Simulation summary

amorphous HfO2 surface with an OH density of 6.7 nm⁻², reaction O-H* + BuCCH → O-(BuCCH·H)* (BuCCH = 1-hexyne), in-plane cell area 1.19 nm², pressure of the gas 10 Pa / transition-state theory on r²SCAN+rVV10 (remark: this method missed its lab check on sticking probabilities; a lower path may exist; one patch of a glass that a learned potential made) / lg(r_net / s⁻¹) per site, competing pathways excluded, T = 150 °C: -9.9 / lg(r_net / s⁻¹) per site, competing pathways excluded, T = 250 °C: -8.4 / lg(r_net / s⁻¹) per site, competing pathways excluded, T = 350 °C: -7.4 / lg(r_net / s⁻¹) per site, competing pathways excluded, T = 450 °C: -6.6
N vacancy near the interface of a Si3N4 layer on the polar faces of Al0.25Ga0.75N, 1.4 Å into the Al0.25Ga0.75N from interface 1, the metal face, (0001), of Al0.25Ga0.75N against Si3N4, total charge +1, reaction: the N vacancy + H2 → 2 H on its cations / HISS (remark: one path at one site in one model; not checked against measurements) / energy of the transition state relative to the final state: 2.11 eV
the reaction SiF2I2* → SiFI2* + F* on Ni-terminated δ-Ni2Si(100) (axes b < a < c) / harmonic transition-state theory on RPBE//rev-vdW-DF2 (remark: the path may rise further; only an estimate, as no saddle converged; further bonds break past the saddle) / log10(kf/s⁻¹) at 200 °C: 8.6 / log10(kf/s⁻¹) at 300 °C: 9.2 / log10(kf/s⁻¹) at 400 °C: 9.7 / log10 of the reverse rate constant in s⁻¹ at 300 °C, per site at unit coverages: 4.5 / base-10 logarithm of the reactive sticking coefficient at 300 °C: -4.6
Sn silicate Sn-O bond cleavage by HCl (Sn(OH)3-OSi(OH)3 cluster, water as solvent), with 3 extra waters treated explicitly, 1 mol L⁻¹ preassembled etchant, metal first coordinates the incoming group / ωB97M-V/C-PCM//B3LYP-D4 (remark: this method missed its lab check; the change with temperature is unreliable; the metal has fewer neighbors than in many solids, so may react far more easily than its film; the metal may hold too few waters; ωB97M-V's barriers on metals are below measured ones; forms with a further bridge, which can be much lower, were left out) / log10 of the per-bond transition state theory rate in s⁻¹ at 80 °C with 1 M preformed etchant complex: 4.0
interfacial C in the Ir(111)/Ta-TaN(0001) coincidence interface (Ta-terminated TaN, WC structure type), most stable site, solute coverage 1 atom per 1.02 nm², 16:13 coincidence cell, 13.9° rotation, TaN strained 2.7% and 2.7% / r2SCAN (remark: an idealized interface, with no sites tried inside the TaN) / minimum C-Ir distance from the solute: 2.06 Å / minimum C-Ta distance from the solute: 2.22 Å / C solute charge from Bader analysis: -1.22 e / Voronoi atomic volume of segregated C: 10.5 Å3
amorphous Al2O3 with 7.2 F per nm², Cl atom (bonded to Ta; Cl-Ta 2.33 Å) of intact adsorbed TaCl5, coverage 0.90 per nm² / HSE06 ΔSCF on r²SCAN+rVV10 geometries (remark: its lab check passed, but had no case like this; one small patch, and a learned potential made the glass; the surface is metastable, as it has a lower form; a bond of the surface opens) / Cl 2p3/2 XPS binding energy referred to the vacuum level of the surface before adsorption and calibrated to a single measured peak: 204.80 eV
amorphous SiO2 surface with an OH density of 4.1 nm⁻², tetrakis(dimethylamido)titanium adsorbed, supercell area of 1.45 nm² / rev-vdW-DF2//r²SCAN+rVV10 (remark: not checked against measurements; one patch of a glass that a learned potential made; the slab has a lower form) / molecular adsorption energy (negative if bound): -1.15 eV
a-InGaZnO4, O atom (neighbours Ga at 1.80 Å (which has 4 O), Zn at 1.86 Å (4 O), Zn at 1.94 Å (4 O); 2.52 Å from the defect) at an O vacancy (charge +2; the missing O was bonded to 1 In, 1 Ga and 1 Zn; nearest metals In at 1.7 Å, Zn at 2.1 Å, Zn at 3.0 Å, Ga at 3.1 Å and Ga at 3.4 Å) / LAK on r²SCAN geometries (remark: such values missed their lab check; a learned potential made the glass; includes a lasting rearrangement of the glass) / NQCC C_Q for ¹⁷O: 4.45 MHz / asymmetry parameter η of the electric field gradient tensor: 0.17
R-stacked bilayer of trigonal prismatic MoS2 with the top-layer anions directly above the bottom-layer metal atoms, stacking order: bottom → top, anions: uppercase, applied field: D/ε0 out of plane, positive direction: up, geometry: fixed / HSE06 on r²SCAN+rVV10 geometries (remark: not checked against measurements) / electronic contribution to the vertical polarizability per unit area over ε_0 (field derivative of the potential step): 10.12 Å
3C-SiC in F-43m, pair made of a Si vacancy and interstitial H (V_Si–H_i), 3C structure, defect charge 0, electron spin 3/2, nearly C3v-symmetric / PBEsol on HSE06 geometries (remark: such values missed their lab check; a state with opposed spins is lower; not HSE06's ground state; not corrected for spin contamination) / spin-spin dipolar zero-field splitting parameter D: 1028 MHz / magnitude of the transverse zero-field splitting from dipolar spin-spin coupling alone: 0.00 MHz
CoSi2(111) terminating in a Si-Co-Si sandwich layer, without adsorbates, MoO2Cl2 adsorbed, supercell area of 1.10 nm² / transition-state theory on r²SCAN+rVV10 (remark: not checked against measurements; the adsorbed molecule has a nearly broken bond) / kB T² d ln k_des/dT for molecular desorption at 250 °C: 3.32 eV / log10 of the pre-exponential factor for molecular desorption in s⁻¹ at 250 °C: 18.9 / common logarithm of k_des in s⁻¹ for the molecularly adsorbed species leaving intact at 150 °C: -20.7 / common logarithm of k_des in s⁻¹ for the molecularly adsorbed species leaving intact at 250 °C: -13.1 / common logarithm of k_des in s⁻¹ for the molecularly adsorbed species leaving intact at 350 °C: -8.0 / common logarithm of k_des in s⁻¹ for the molecularly adsorbed species leaving intact at 450 °C: -4.3
surface reaction Mo(NH2)F3(ads) → MoF3(ads) + NH2(ads) on Mo/N-terminated β-Mo2N(001) / rev-vdW-DF2 (remark: this method missed its lab check) / Ea from the adsorbed reactant: 1.19 eV
amorphous In-Ga-Zn oxide (In:Ga:Zn = 1:4:1), Ga atom (neighbours O at 1.83, 1.88, 1.89 and 2.00 Å; nearest metal Ga at 2.93 Å; 2.23 Å from the defect) at an O vacancy (charge +1; the missing O was bonded to 1 In and 2 Ga; nearest metals Ga at 1.7 Å, Ga at 2.2 Å, In at 2.5 Å, Ga at 3.1 Å and Ga at 3.4 Å) / LAK on r²SCAN geometries (remark: a learned potential made the glass; this form is never the stable one in HSE06) / s-orbital spin population in the atom's PAW sphere: 0.003 electrons / l = 1 projected spin population in the atom's PAW augmentation sphere: 0.008 electrons / d-projected spin population within the atomic PAW sphere: 0.004 electrons
wurtzite Ga0.75Sc0.25N:O with 12.5% anion-site substitution and 4.17% of cation sites vacant for charge compensation, unstressed, one Ga34Sc12N42O6 SQS, uniform polarity inversion across the flat-layer hexagonal state / LDA (remark: not checked against measurements) / polarization reversal barrier: 221.5 meV per formula unit / reaction energy of polarization switching, E_final − E_initial, without dopant rearrangement: 6.8 meV per formula unit
clean Cu(111) surface, reaction RuO4 → RuO3* + O* at a full inhibitor layer of CF3COOH (bound by CF3COOH → C2O2F3* + ½ H2; 6.1 per nm²), less one molecule per cell,, supercell area of 1.48 nm² / rev-vdW-DF2//r²SCAN+rVV10 (remark: not checked against measurements; the inhibitors move aside, over an unknown barrier) / ΔE, separated reactants → adsorbed products: -1.78 eV
V_O near the interface of orthorhombic Hf0.5Zr0.5O2 with its (100) face on amorphous Al2O3, 0.7 Å into the amorphous Al2O3 from interface 1, total charge +2, reaction: H in the O vacancy + H on a nearby anion → the vacancy + H2 / r²SCAN + harmonic transition-state theory (remark: one path at one site in one model; only H's modes are counted; no tunnelling; not checked against measurements) / KIE (kH/kD) of the reverse reaction at 125 °C: 1.9 / KIE (kH/kD) of the reverse reaction at 400 °C: 1.8
dissociation of adsorbed CH3C(CH2)CH2 into adsorbed CH3C(CH)CH2 and H on the Al/Rh-terminated RhAl(110) surface / harmonic transition-state theory on rev-vdW-DF2 (remark: this method missed its lab check on barriers) / log10(kf/s⁻¹) at 200 °C: 5.4 / log10(kf/s⁻¹) at 300 °C: 6.7 / log10(kf/s⁻¹) at 400 °C: 7.7 / log10 of the reverse rate constant in s⁻¹ at 300 °C, per site at unit coverages: 8.4
PH3 on clean AlN(10-10), undissociated, 1.08 molecules/nm² / RPBE-D3//r²SCAN+rVV10 (remark: not checked against measurements) / E_slab+ads − E_slab − E_ads,free: -1.06 eV
clean Ru(0001) surface, tetrakis(ethylmethylamido)hafnium adsorbed on a full inhibitor layer of bis(dimethylamino)dimethylsilane (bound by SiMe2(NMe2)2 → SiC6H17N2* + ½ H2; 1.9 per nm²), less one molecule per cell,, supercell area of 1.57 nm² / rev-vdW-DF2//r²SCAN+rVV10 (remark: not checked against measurements) / molecular adsorption energy (negative if bound): -1.18 eV
the reaction SiClF3* → SiClF2* + F* on Si-terminated tetragonal WSi2(112) / harmonic transition-state theory on rev-vdW-DF2 (remark: this method missed its lab check on barriers) / log10(kf/s⁻¹) at 200 °C: 4.1 / log10(kf/s⁻¹) at 300 °C: 5.4 / log10(kf/s⁻¹) at 400 °C: 6.4 / log10 of the reverse rate constant in s⁻¹ at 300 °C, per site at unit coverages: -3.9 / base-10 logarithm of the reactive sticking coefficient at 300 °C: -8.1
Ge-doped, O-deficient polar orthorhombic Pca2_1 Hf0.5Zr0.5O2 with Ge on 6.25% of cation sites and uncompensated vacancies on 3.12% of O sites, no applied stress, random alloy modelled by one Hf15Zr15Ge2O62 SQS, single-domain, axis convention: 1 the longest axis, 3 parallel to P on the fluorite-referenced branch / r2SCAN (remark: not checked against measurements) / piezoelectric charge coefficient (d31): -4.7 pm/V / piezoelectric charge coefficient (d32): -2.8 pm/V / piezoelectric charge coefficient (d15): -5.7 pm/V / piezoelectric charge coefficient (d24): 7.1 pm/V
amorphous In-Ga-Zn oxide (In:Ga:Zn = 2:1:3), O atom (bonded to 3 In and 1 Zn; 2.76 Å from the defect) at an O vacancy holding one H (charge +1; as H on metal; the missing O was bonded to 2 In and 1 Zn; nearest metals Zn at 1.8 Å, In at 2.0 Å, In at 2.3 Å, In at 3.3 Å and Zn at 3.5 Å) / r2SCAN (remark: not checked against measurements; a learned potential made the glass; without the cell's charged background, about 0.2 eV higher per unit of positive charge; with the core hole its sign may differ) / O 1s XPS binding energy shift (initial-state approximation) referenced to the mean of all O sites in the defect-free film: 0.25 eV / initial-state chemical shift of the O 1s XPS binding energy from the same atom's defect-free value: 0.25 eV
monolayer GaS on a polar monolayer of α-In2Se3, 2×2 on √3×√3 cells, rotated by 30°, the polar layer strained to fit, the polar layer's dipole away from GaS, which lies on its sixfold side / optB86b-vdW (remark: not checked against measurements) / interlayer adhesion energy: 15.81 meV/Å^2 / van der Waals gap (distance between facing atomic planes): 3.340 Å / change in electrostatic potential from the vacuum below to the vacuum above: -0.983 V
Si:Bi (Fd-3m, [Bi] = 7.7×10²⁰ cm⁻³, 1.56% of Si sites), periodically doped with neutral impurities, r2SCAN cell parameters from before doping, excluding SOC / TASK on r²SCAN geometries (remark: the same calculation in HSE06 missed its lab check) / EF relative to the VB edge: 1.161 eV
NH2/NH-terminated a-Si3N4 (4.3 NH2 nm⁻², 4.3 NH nm⁻²), C atom (in C9H10O2Ru; bonded to 2 H, C and Ru) of reacted RuCpEt(CO)2 (inserted into a surface Si-N bond), adsorption density 0.86 nm⁻² / PBEsol ΔSCF on r²SCAN+rVV10 geometries (remark: its lab check passed, but had no case like this; one small patch, and a learned potential made the glass; the surface is metastable, as it has a lower form; other products may be lower) / C 1s XPS binding energy referred to the vacuum level of the surface before adsorption and calibrated to a single measured peak: 287.53 eV
Cl-passivated Si(100)-2×1 with each dimer atom bonded to one Cl, (tert-butyl)phosphine adsorbed, in-plane cell area 1.18 nm², pressure of the gas 10 Pa / transition-state theory on HSE06-D3(BJ)//r²SCAN+rVV10 (remark: not checked against measurements) / log10 of the fractional coverage of physisorbed or chemisorbed intact molecules in equilibrium with the gas at 250 °C, not counting reactions: -9.5
β-Ga2O3, Ga vacancy (V_Ga), charge +1, spin 1, on the Ga site with 4 O at a mean 1.84 Å, about C1 symmetry, nucleus: Ga with 5 O at 1.88 to 2.05 Å, part of the defect, 3.5 Å from the atom with the most spin / r²SCAN on HSE06 geometries (remark: a lower, rearranged state exists; the state is in doubt) / CQ(⁶⁹Ga): -25.3 MHz / Voronoi spin population of the atom: -0.002 electrons
regular In–O bond near the interface between amorphous InGaZnO4 and amorphous Al2O3 on top of it, 2.0 Å into the amorphous InGaZnO4 from interface 1, total charge 0, reaction: In-O + NH3 → In-NH2 + H-O / RPBE (remark: one path at one site in one model; the bonds that change differ from those named; an end point may not be fully relaxed; the path dips below its end; not checked against measurements) / final-state energy relative to the isolated neutral site and gas-phase NH3: 1.48 eV
B-Ta2O5, substitutional Mn impurity at the Ta site (Mn_Ta) / DD-RSH-CAM (remark: this method missed its lab check) / q_min (lowest stable charge state): -3 e
bond scission of adsorbed SiF3N(CH3)2 that gives N(CH3)2* and SiF3* on the Si-terminated (111) surface of NiSi2 / optB88-vdW//rev-vdW-DF2 (remark: the same calculation in rev-vdW-DF2 missed its lab check) / Ea from the adsorbed reactant: 0.75 eV / apparent activation energy relative to the gas-phase reactant: 0.15 eV
SnO2 (P42/mnm) with Cl on 1.56% of the O sites (8.6×10²⁰ cm⁻³), periodic array of neutral dopants, at the undoped r2SCAN lattice, site symmetry mm2, no spin-orbit coupling / LAK on r²SCAN geometries (remark: not checked against measurements; another form is close in energy, and other methods may prefer it) / zone-folding-corrected Fermi velocity ratio vF(doped)/vF(undoped band): 0.99 / unfolded spectral weight at the Fermi level: 98 % / chlorine admixture in the band at the Fermi energy: 0.9 % / wavefunction weight of the undoped band on the replaced atom at kF: 0.7 %
isolated ZnO(11-20) slab of 11 cation planes built from the P6_3mc wurtzite phase, without adsorbed species / PBEsol on r²SCAN+rVV10 geometries (remark: not checked against measurements) / surface formation energy (mean of both faces): 1.05 J m⁻² / energy referenced to the bulk hexagonal wurtzite (P63mc) crystal: 172.8 meV per cation / abs(E_vac(top face) − E_vac(bottom face)): 0.00 eV